First-principles data

Ga$_2$SiSe (110) surface in I$\bar{4}$2d, #122, 8.0 Å thick film by optPBE-vdW -> ionisation energy 5.16 eV
TaW$_2$MoN$_4$ (11$\bar{2}$0) surface in P$\bar{6}$m2, #187, 7.1 Å thick film by HSEsol+SOC -> electronic density of states near the Fermi level (within about 0.2 eV) 0.363 states/eV per atom